Formula  Space group  Theory  Reflectivity at 450 nm [%]  Reflectivity at 550 nm [%]  Reflectivity at 633 nm [%]  Reflectivity at 650 nm [%]
hexagonal Zr6NiS2  P-62m, hexagonal  r2SCAN meta-GGA  53  57  58  58
Ca3InO  P63/mmc  r2SCAN meta-GGA  44  53  48  47
orthorhombic BaSr2Cd4  Immm, orthorhombic  r2SCAN meta-GGA  52  64  68  69
tetragonal Ba3Rh2O7  I4/mmm, tetragonal  r2SCAN meta-GGA  15  25  27  27